With r²SCAN+U, we obtain for Mn2P3O10 (space group P-1) a number of electrons in occupied 3d states per Mn atom of 5.0, a VBM-referenced center of mass of the occupied Mn 3d partial DOS of -2.71 eV, a number of electrons in occupied 3p states per P atom of 1.1, a VBM-referenced center of mass of the occupied P 3p partial DOS of -6.26 eV, a number of electrons in occupied 2p states per O atom of 5.0 and a VBM-referenced center of mass of the occupied O 2p partial DOS of -3.82 eV.
With r²SCAN, we obtain for CoAl6Si2 (space group P-62m, #189) a Co-3d N(EF) per eV per Co atom of 0.21, an Al-3p N(EF) per eV per Al atom of 0.11 and a Si-3p N(EF) per eV per Si atom of 0.14.
With r²SCAN, we obtain for Zr2TiNi3PdAs4 (space group Pm, #6) a shear modulus of 60.1 GPa, a Young's modulus E of 158 GPa, a Poisson ratio of 0.31, a mass per unit volume of 7.53 g/cc, a bulk modulus under hydrostatic loading of 140 GPa and a universal anisotropy index A^U of 0.15.
With r²SCAN+U shifted to the HSE06 gap, we obtain for Sr6Co3FeO12 (space group C2, #5) a n (λ = 589 nm, E at 35° to a) of 2.07, a refractive index nb at 589 nm of 2.08 and a 589 nm refractive index for polarization 41° off the c-axis of 2.34.